Relaxed structures from a DFT study of interstitial Ni at the P core of the Lomer edge dislocation in GaP (F-43m)

They can include metastable forms and reference structures, such as a clean host or a free molecule. Learned potentials proposed many of the starting structures, and made any amorphous part.

The defect in the dipole's cell (Ga280NiP280, charge -3, net moment 1 μB), relaxed in r2SCAN:
561
Lattice="19.1433 -19.3605 -1.9294 19.1434 19.3605 1.9258 0 0 15.4207" pbc="T T T"
Ga 19.225 -17.283 0.007
P 21.237 -15.905 0.007
P 17.485 -15.785 0.033
Ga 19.672 -11.762 0.007
Ga 23.503 -11.8 0.008
Ga 15.904 -11.705 -0.009
Ga 12.146 -11.564 -0.025
P 25.492 -10.453 0.012
P 17.813 -10.354 -0.002
P 21.602 -10.381 0.006
P 10.21 -10.295 -0.014
P 14.07 -10.294 -0.011
Ga 8.292 -6.439 -0.007
Ga 12.109 -6.439 -0.008
Ga 15.854 -6.334 -0.004
Ga 19.568 -6.238 0.001
Ga 23.421 -6.22 0.012
Ga 27.337 -6.154 0.047
Ga 31.29 -6.093 0.004
P 10.2 -5.177 -0.005
P 6.459 -5.043 -0.004
P 13.94 -5.042 -0.004
P 17.63 -4.855 -0.002
P 21.43 -4.839 0.001
P 25.298 -4.788 0.007
P 33.323 -4.731 0.007
Ga 8.994 -1.206 -0.002
Ga 11.41 -1.205 -0.001
Ga 5.348 -0.797 0.003
Ga 15.053 -0.798 0.001
Ga 1.514 -0.701 0.007
Ga 18.874 -0.719 0.004
Ga 22.692 -0.677 0.008
Ga 26.531 -0.584 0.004
Ga 35.917 -0.598 0.016
P 29.263 -4.716 0.071
Ni 32.238 -0.069 0.331
Ga 31.264 1.985 1.657
P 31.59 -1.725 1.781
P 29.602 3.797 1.793
P 18.805 -18.64 1.925
Ga 21.421 -14.544 1.936
P 23.426 -13.194 1.937
P 19.584 -13.11 1.945
P 15.836 -13.019 1.922
Ga 10.205 -9.001 1.908
Ga 14.057 -9 1.913
Ga 17.813 -9.015 1.924
Ga 21.595 -8.997 1.934
Ga 29.349 -9.012 1.941
P 8.274 -7.73 1.918
P 12.133 -7.728 1.918
P 15.932 -7.647 1.923
P 19.674 -7.603 1.929
P 23.517 -7.619 1.939
Ga 10.201 -3.898 1.924
Ga 6.574 -3.734 1.925
Ga 13.826 -3.735 1.925
Ga 17.442 -3.498 1.928
Ga 21.255 -3.464 1.931
Ga 25.202 -3.374 1.929
Ga 33.408 -3.266 1.907
Ga 29.443 -3.112 1.895
P 8.447 -2.443 1.926
P 11.956 -2.443 1.926
P 4.925 -2.138 1.928
P 15.475 -2.137 1.927
P 19.251 -2.072 1.927
P 23.096 -2.042 1.925
P 35.562 -2.009 1.915
P 27.092 -1.929 1.906
Ga 7.877 1.831 1.933
Ga 12.543 1.834 1.932
Ga 3.922 2.019 1.935
Ga 16.508 2.016 1.933
Ga 20.366 2.065 1.934
Ga 24.162 2.119 1.929
Ga 34.683 2.225 1.949
Ga 27.736 2.519 1.879
P 10.213 2.992 1.935
P 6.021 3.337 1.935
P 14.409 3.334 1.934
P 18.351 3.445 1.933
P 22.176 3.494 1.931
P 25.786 3.738 1.919
P 32.926 3.686 1.929
Ga 8.274 7.429 1.939
Ga 12.144 7.433 1.938
Ga 16.055 7.566 1.935
Ga 19.894 7.589 1.93
Ga 23.654 7.664 1.918
Ga 27.431 7.782 1.902
P 10.206 8.895 1.943
P 14.061 8.918 1.94
P 17.959 8.977 1.934
P 21.742 9.008 1.924
P 25.502 9.052 1.915
Ga 23.686 13.028 1.922
Ga 19.955 13.14 1.93
Ga 16.076 13.189 1.939
P 18.089 14.542 1.93
P 21.906 14.506 1.927
Ga 17.634 -14.47 1.955
Ga 25.475 -9.031 1.95
P 27.389 -7.581 1.965
Ga 29.43 5.16 3.68
Ga 15.904 -11.69 3.838
Ga 12.135 -11.564 3.816
P 10.208 -10.291 3.833
P 14.061 -10.294 3.836
Ga 8.294 -6.441 3.847
Ga 12.111 -6.441 3.847
P 33.335 -4.732 3.84
P 29.353 -4.615 3.842
Ga 35.855 -0.654 3.845
Ga 26.781 -0.592 3.839
P 34.061 0.814 3.838
P 28.252 1.25 3.832
Ga 33.045 5.031 3.813
Ga 25.67 5.058 3.832
P 23.732 6.344 3.848
P 27.5 6.45 3.789
P 31.28 6.509 3.819
Ga 25.497 10.354 3.838
P 23.621 11.708 3.848
Ga 19.174 -17.3 3.854
P 17.38 -15.858 3.856
P 21.199 -15.918 3.857
Ga 19.678 -11.752 3.863
Ga 23.503 -11.802 3.866
P 25.493 -10.457 3.874
P 21.607 -10.377 3.864
P 17.816 -10.348 3.852
Ga 15.86 -6.334 3.851
Ga 19.581 -6.235 3.857
Ga 23.448 -6.207 3.861
Ga 27.395 -6.095 3.864
Ga 31.314 -6.083 3.865
P 10.203 -5.179 3.85
P 6.461 -5.045 3.852
P 13.944 -5.044 3.852
P 17.64 -4.856 3.855
P 21.451 -4.839 3.858
P 25.342 -4.773 3.86
Ga 8.993 -1.203 3.854
Ga 11.413 -1.202 3.854
Ga 5.328 -0.799 3.857
Ga 15.076 -0.798 3.856
Ga 1.472 -0.713 3.856
Ga 18.929 -0.72 3.855
Ga 22.818 -0.676 3.851
Ga 31.889 -0.634 3.853
P 7.434 0.51 3.857
P 12.977 0.511 3.857
P 3.536 0.666 3.858
P 16.876 0.663 3.857
P 20.749 0.709 3.856
P 24.639 0.775 3.852
P 30.485 1.248 3.857
Ga 10.213 4.462 3.864
Ga 6.169 4.721 3.864
Ga 14.256 4.722 3.862
Ga 18.151 4.813 3.86
Ga 21.97 4.848 3.856
P 8.258 5.98 3.866
P 12.166 5.982 3.865
P 16.143 6.166 3.863
P 20.008 6.221 3.858
Ga 14.062 10.362 3.866
Ga 17.947 10.374 3.86
Ga 21.733 10.351 3.851
P 12.133 11.821 3.868
P 16.021 11.765 3.862
P 19.87 11.764 3.856
Ga 18.257 15.928 3.856
Ga 22.093 15.869 3.855
P 20.286 17.296 3.853
Ga 27.723 2.535 5.748
Ga 31.01 2.53 5.744
P 29.366 4.09 5.728
Ga 27.447 7.764 5.714
P 25.514 9.041 5.75
P 18.799 -18.644 5.786
Ga 21.411 -14.551 5.782
Ga 17.612 -14.489 5.764
P 23.418 -13.202 5.787
P 19.568 -13.124 5.776
P 15.842 -13.001 5.77
Ga 10.204 -9.008 5.767
Ga 14.055 -9.006 5.769
Ga 17.816 -9.014 5.78
Ga 21.605 -8.991 5.788
Ga 25.495 -9.009 5.792
Ga 29.355 -9.008 5.794
P 8.276 -7.734 5.773
P 12.132 -7.733 5.773
P 15.931 -7.651 5.777
P 19.68 -7.602 5.784
P 23.53 -7.608 5.789
P 27.421 -7.544 5.794
Ga 10.204 -3.899 5.779
Ga 6.575 -3.735 5.78
Ga 13.831 -3.734 5.779
Ga 17.455 -3.496 5.781
Ga 21.279 -3.459 5.783
Ga 25.229 -3.373 5.786
Ga 33.474 -3.377 5.797
Ga 29.373 -3.235 5.806
P 8.449 -2.444 5.781
P 11.959 -2.443 5.781
P 4.922 -2.141 5.784
P 15.485 -2.139 5.782
P 19.27 -2.073 5.782
P 23.133 -2.04 5.782
P 35.558 -2.027 5.784
P 27.151 -1.939 5.784
P 31.559 -1.945 5.832
Ga 7.864 1.829 5.786
Ga 12.549 1.832 5.786
Ga 3.895 2.012 5.786
Ga 16.519 2.012 5.785
Ga 20.382 2.056 5.783
Ga 24.176 2.103 5.779
Ga 34.534 2.102 5.767
P 10.211 2.989 5.789
P 6.003 3.332 5.788
P 14.416 3.332 5.788
P 18.362 3.441 5.786
P 22.187 3.485 5.782
P 25.772 3.74 5.766
P 32.947 3.752 5.771
Ga 8.278 7.429 5.794
Ga 12.146 7.434 5.793
Ga 16.056 7.568 5.789
Ga 19.896 7.59 5.784
Ga 23.656 7.666 5.773
P 10.21 8.897 5.797
P 14.063 8.921 5.793
P 17.961 8.978 5.787
P 21.744 9.009 5.779
Ga 23.688 13.026 5.776
Ga 19.957 13.139 5.783
Ga 16.085 13.185 5.784
P 18.09 14.539 5.783
P 21.907 14.504 5.781
Ga 19.195 -17.292 7.709
P 21.213 -15.913 7.71
P 17.427 -15.819 7.692
Ga 19.668 -11.766 7.704
Ga 23.502 -11.802 7.71
Ga 15.903 -11.696 7.707
Ga 12.14 -11.554 7.703
P 25.495 -10.454 7.711
P 17.814 -10.352 7.706
P 21.6 -10.386 7.707
P 10.206 -10.288 7.7
P 14.067 -10.29 7.702
Ga 8.294 -6.445 7.703
Ga 12.112 -6.444 7.703
Ga 15.86 -6.335 7.705
Ga 19.584 -6.233 7.71
Ga 23.45 -6.206 7.715
Ga 27.389 -6.111 7.731
Ga 31.32 -6.106 7.733
P 10.203 -5.182 7.705
P 6.463 -5.047 7.706
P 13.945 -5.045 7.705
P 17.642 -4.857 7.708
P 21.456 -4.835 7.712
P 25.349 -4.772 7.717
P 33.352 -4.765 7.736
Ga 8.993 -1.203 7.708
Ga 11.414 -1.202 7.708
Ga 5.326 -0.8 7.712
Ga 15.08 -0.799 7.71
Ga 1.47 -0.717 7.715
Ga 18.936 -0.72 7.71
Ga 22.829 -0.677 7.711
Ga 35.864 -0.669 7.718
Ga 26.798 -0.59 7.713
P 7.432 0.509 7.712
P 12.979 0.51 7.712
P 3.531 0.664 7.714
P 16.881 0.662 7.711
P 20.757 0.708 7.711
P 24.651 0.775 7.712
P 34.063 0.802 7.723
P 28.245 1.276 7.697
P 30.482 1.278 7.678
Ga 10.212 4.461 7.716
Ga 6.165 4.719 7.715
Ga 14.257 4.721 7.715
Ga 18.151 4.812 7.712
Ga 21.968 4.846 7.708
Ga 25.669 5.054 7.696
Ga 33.049 5.076 7.688
Ga 29.352 5.331 7.664
P 8.257 5.978 7.718
P 12.167 5.982 7.719
P 16.143 6.167 7.716
P 20.007 6.221 7.711
P 23.729 6.342 7.701
P 27.421 6.543 7.68
P 31.281 6.548 7.687
Ga 25.508 10.339 7.685
Ga 14.067 10.361 7.721
Ga 17.949 10.374 7.713
Ga 21.733 10.353 7.704
P 23.629 11.699 7.698
P 12.14 11.821 7.723
P 16.024 11.766 7.715
P 19.87 11.766 7.71
Ga 18.264 15.914 7.714
Ga 22.092 15.865 7.71
P 20.281 17.291 7.712
P 29.354 -4.641 7.76
Ga 31.92 -0.591 7.77
P 18.847 -18.626 9.643
Ga 17.622 -14.479 9.633
Ga 21.42 -14.544 9.637
P 23.426 -13.194 9.638
P 19.576 -13.118 9.633
P 15.835 -13.014 9.634
Ga 10.204 -9.005 9.633
Ga 14.057 -9.004 9.633
Ga 17.812 -9.019 9.636
Ga 21.593 -9.003 9.634
Ga 25.479 -9.027 9.639
P 8.274 -7.733 9.632
P 12.133 -7.732 9.631
P 15.932 -7.65 9.632
P 19.674 -7.607 9.634
P 23.516 -7.623 9.633
P 27.396 -7.572 9.644
Ga 10.203 -3.899 9.633
Ga 6.576 -3.735 9.633
Ga 13.83 -3.735 9.633
Ga 17.451 -3.497 9.636
Ga 21.272 -3.46 9.64
Ga 25.216 -3.379 9.649
P 8.449 -2.444 9.634
P 11.958 -2.444 9.634
P 4.925 -2.14 9.639
P 15.482 -2.139 9.637
P 19.265 -2.073 9.638
P 23.126 -2.04 9.642
Ga 7.869 1.83 9.639
Ga 12.547 1.832 9.639
Ga 3.906 2.015 9.639
Ga 16.516 2.013 9.637
Ga 20.376 2.059 9.636
Ga 24.169 2.109 9.64
Ga 34.607 2.18 9.609
Ga 27.726 2.533 9.648
Ga 31.02 2.568 9.585
P 10.212 2.99 9.642
P 6.009 3.334 9.641
P 14.413 3.333 9.641
P 18.358 3.442 9.639
P 22.182 3.489 9.635
P 25.773 3.74 9.626
P 32.963 3.774 9.614
P 29.357 4.106 9.601
Ga 8.277 7.43 9.645
Ga 12.145 7.435 9.646
Ga 16.054 7.57 9.644
Ga 19.89 7.592 9.638
Ga 23.647 7.671 9.626
Ga 27.421 7.802 9.627
P 10.209 8.899 9.65
P 17.956 8.983 9.644
P 21.736 9.014 9.632
P 25.492 9.064 9.627
Ga 23.694 13.019 9.629
Ga 19.962 13.136 9.64
P 18.094 14.536 9.646
P 21.912 14.499 9.636
Ga 29.348 -9.013 9.652
Ga 33.469 -3.357 9.667
Ga 29.361 -3.203 9.719
P 35.568 -2.021 9.657
P 27.141 -1.942 9.65
P 31.577 -1.9 9.744
P 14.06 8.925 9.65
Ga 16.104 13.162 9.654
P 34.214 0.927 11.542
P 28.282 1.234 11.546
P 30.533 1.285 11.458
Ga 25.651 5.068 11.548
Ga 19.216 -17.279 11.574
P 21.231 -15.903 11.567
P 17.449 -15.806 11.565
Ga 19.672 -11.762 11.564
Ga 23.503 -11.801 11.568
Ga 15.904 -11.704 11.568
Ga 12.145 -11.565 11.567
P 25.492 -10.454 11.571
P 17.813 -10.355 11.564
P 21.602 -10.382 11.565
P 10.211 -10.295 11.559
P 14.069 -10.295 11.56
Ga 8.292 -6.441 11.559
Ga 12.109 -6.441 11.558
Ga 15.854 -6.335 11.559
Ga 19.568 -6.241 11.561
Ga 23.42 -6.226 11.559
Ga 27.347 -6.14 11.571
Ga 31.285 -6.086 11.609
P 10.201 -5.179 11.56
P 6.46 -5.044 11.561
P 13.941 -5.044 11.56
P 17.631 -4.857 11.563
P 21.432 -4.843 11.564
P 25.299 -4.794 11.568
P 29.27 -4.672 11.625
P 33.32 -4.721 11.619
Ga 8.995 -1.204 11.561
Ga 11.414 -1.203 11.561
Ga 5.341 -0.798 11.566
Ga 15.07 -0.798 11.563
Ga 1.503 -0.709 11.57
Ga 18.917 -0.718 11.563
Ga 22.802 -0.669 11.565
Ga 26.775 -0.599 11.583
Ga 35.923 -0.631 11.573
Ga 32.153 -0.45 11.62
P 7.441 0.512 11.567
P 12.973 0.512 11.566
P 3.554 0.671 11.569
P 16.869 0.665 11.565
P 20.736 0.713 11.564
P 24.627 0.78 11.565
Ga 10.211 4.462 11.569
Ga 6.168 4.721 11.569
Ga 14.253 4.722 11.569
Ga 18.144 4.813 11.565
Ga 21.959 4.85 11.561
Ga 33.043 5.044 11.578
Ga 29.366 5.282 11.58
P 8.258 5.981 11.571
P 12.164 5.983 11.572
P 16.138 6.168 11.569
P 20 6.223 11.565
P 23.715 6.352 11.552
P 27.436 6.519 11.555
P 31.281 6.53 11.556
Ga 21.732 10.35 11.564
Ga 14.063 10.362 11.584
Ga 17.947 10.373 11.577
Ga 25.499 10.35 11.562
P 23.622 11.706 11.562
P 12.132 11.824 11.598
P 16.022 11.767 11.59
P 19.87 11.764 11.569
Ga 18.269 15.915 11.576
Ga 22.096 15.864 11.565
P 20.287 17.292 11.571
P 18.867 -18.618 13.5
Ga 17.633 -14.473 13.5
Ga 21.426 -14.542 13.498
P 23.429 -13.192 13.498
P 19.584 -13.113 13.496
P 15.828 -13.03 13.49
Ga 10.205 -9.002 13.484
Ga 14.059 -9.002 13.485
Ga 17.813 -9.018 13.491
Ga 21.594 -9 13.496
Ga 25.477 -9.024 13.502
Ga 29.339 -9.017 13.506
P 8.274 -7.731 13.486
P 12.134 -7.73 13.486
P 15.933 -7.648 13.488
P 19.673 -7.604 13.493
P 23.514 -7.617 13.497
P 27.393 -7.568 13.512
Ga 10.2 -3.898 13.488
Ga 6.58 -3.735 13.489
Ga 13.819 -3.736 13.488
Ga 17.418 -3.499 13.49
Ga 21.192 -3.471 13.489
Ga 25.021 -3.403 13.491
Ga 33.535 -3.262 13.539
P 8.45 -2.442 13.489
P 11.952 -2.442 13.49
P 4.937 -2.136 13.495
P 15.461 -2.135 13.492
P 19.215 -2.069 13.494
P 23.003 -2.038 13.497
P 26.842 -1.97 13.515
P 35.645 -1.985 13.509
Ga 7.876 1.832 13.495
Ga 12.54 1.834 13.494
Ga 3.919 2.02 13.497
Ga 16.503 2.015 13.492
Ga 20.355 2.064 13.489
Ga 24.141 2.118 13.486
Ga 34.636 2.192 13.544
Ga 31.043 2.363 13.517
Ga 27.689 2.521 13.476
P 10.212 2.993 13.497
P 6.019 3.338 13.497
P 14.405 3.335 13.496
P 18.343 3.446 13.493
P 22.16 3.494 13.489
P 25.749 3.748 13.46
P 32.927 3.717 13.486
P 29.412 3.999 13.477
Ga 8.274 7.428 13.501
Ga 12.143 7.432 13.502
Ga 16.055 7.566 13.5
Ga 19.893 7.588 13.495
Ga 23.653 7.665 13.489
Ga 27.434 7.781 13.495
P 10.206 8.894 13.506
P 14.061 8.917 13.505
P 17.958 8.977 13.501
P 21.741 9.009 13.492
P 25.503 9.052 13.49
Ga 23.687 13.026 13.488
Ga 19.956 13.138 13.497
Ga 16.077 13.19 13.521
P 18.091 14.542 13.508
P 21.907 14.505 13.494
Ga 28.929 -3.312 13.604
P 30.045 -1.339 13.555
P 32.2 -1.338 13.804
Ga 30.143 0.576 14.998
P 7.446 0.514 15.424
P 12.963 0.514 15.423
P 3.566 0.674 15.426
P 16.844 0.668 15.423
P 20.674 0.718 15.423
P 24.473 0.774 15.422
P 27.946 1.211 15.388
Ga 10.212 4.462 15.427
Ga 6.171 4.722 15.427
Ga 14.253 4.721 15.426
Ga 18.147 4.812 15.424
Ga 21.966 4.848 15.42
Ga 25.671 5.046 15.405
Ga 33.042 5.007 15.433
Ga 29.389 5.211 15.417
P 8.259 5.981 15.43
P 12.165 5.982 15.43
P 16.14 6.166 15.427
P 20.005 6.22 15.423
P 23.732 6.338 15.413
P 27.469 6.479 15.413
P 31.283 6.506 15.407
Ga 14.063 10.356 15.434
Ga 17.946 10.374 15.428
Ga 21.731 10.351 15.419
Ga 25.498 10.353 15.413
P 23.62 11.708 15.416
P 12.128 11.805 15.441
P 16.018 11.764 15.437
P 19.868 11.764 15.424
Ga 18.31 15.934 15.43
Ga 22.113 15.868 15.421
P 20.32 17.303 15.426
P 34.226 0.942 15.494
